r2SCAN+rVV10 predicts that AgZn2InTe4 [I-42m] has a Debye mean of the sound speeds of 1.97 km/s, a highest sound speed in any direction of 3.74 km/s, a lowest sound speed in any direction of 1.40 km/s, an acoustic impedance of a polycrystal of 20.7 MRayl and a least lattice thermal conductivity at 300 K by Cahill's model of 0.39 W/(m K). r2SCAN meta-GGA predicts that KNa2AsO4 [I-42m] has a calculated band gap of 4.38 eV.